First-principles data

- ZnInGaO4 (R3m), Cr on Zn's site, ordered model, charge +2, 2 unpaired electrons, no free-carrier scattering, 1e20 defects/cm³: HSE06 (partly with r2SCAN force constants) + T-matrix and Boltzmann transport (remark: the same calculation in r2SCAN missed its lab check on dopants that give free carriers; the defect's scattering is probably a little low; leaves out scattering by the defect's spin or reorientation; the real, disordered material conducts heat much less well) mean defect-induced phonon scattering rate at 0.5 THz 0.019 ns⁻¹, mean defect-induced phonon scattering rate at 1 THz 0.44 ns⁻¹, mean defect-induced phonon scattering rate at 1.5 THz 3.8 ns⁻¹